Calculated properties

According to GGA-PBEsol, YScPd (Pnma) (remark: without LO-TO splitting) has an ω$_{max}$(Γ) of 229 1/cm.
According to GGA-PBEsol, LaAuO (R$\bar{3}$m) (remark: without LO-TO splitting) has an ω$_{max}$(Γ) of 372 1/cm.
According to GGA-PBEsol, LaNiRuGe$_{2}$ (I$\bar{4}$m2) (remark: without LO-TO splitting) has an ω$_{max}$(Γ) of 282 1/cm.
At the GGA-PBEsol level, Hf$_{2}$IrSi$_{2}$ (P4/mbm) (remark: without LO-TO splitting) shows an ω$_{max}$(Γ) of 470 1/cm.
At the GGA-PBEsol level, La$_{2}$AsSe (I4$_{1}$/amd) (remark: without LO-TO splitting) shows an ω$_{max}$(Γ) of 179 1/cm.
According to MACE-MPA-0 (machine-learned potential), Ti$_{2}$MoAu (P4/mmm) (remark: without LO-TO splitting) has an ω$_{max}$(Γ) of 260 1/cm.
According to GGA-PBEsol, LaAgSeTe (R-3m) (remark: without LO-TO splitting) has an ω$_{max}$(Γ) of 177 1/cm.
According to GGA-PBEsol, ZrTiAs2 (R3m) (remark: without LO-TO splitting) has an ω$_{max}$(Γ) of 301 1/cm.
According to GGA-PBEsol, Pb$_{3}$Sn$_{3}$SeTe$_{5}$ (P2/m) (remark: without LO-TO splitting) has an ω$_{max}$(Γ) of 132 1/cm.
At the GGA-PBEsol level, LaYPd$_{2}$In$_{4}$ (Amm2) (remark: without LO-TO splitting) shows an ω$_{max}$(Γ) of 169 1/cm.
At the GGA-PBEsol level, Rb$_{2}$SbF$_{5}$ (rubidium pentafluoroantimonate) (Cmcm) (remark: without LO-TO splitting) shows an ω$_{max}$(Γ) of 524 1/cm.
At the GGA-PBEsol level, TiV$_{2}$Ir (F$\bar{4}$3m) (remark: without LO-TO splitting) shows an ω$_{max}$(Γ) of 299 1/cm.